First-principles data

According to HISS+SOC, IrPdPtAgO₆ (R3) has an alloy formation enthalpy from the R3 parent compounds IrPt₂AgO₆ and IrPd₂AgO₆ of 27.01 meV per atom.